Calculated properties

At the HSE06 level, Bi2Si2O7 [C2/m] shows a net spin moment of 0.0 μB per atom. According to r2SCAN, AlY5Ge2 [Ama2] has a net spin moment of 0.0 μB per atom. According to r²SCAN+rVV10, VKCs2F6 [Fm-3m] (remark: the magnetic order is undecided) has a net spin moment of 0.2 μB per atom. According to r2SCAN, Al4CuPt [P4/mmm] has a net spin moment of 0.0 μB per atom.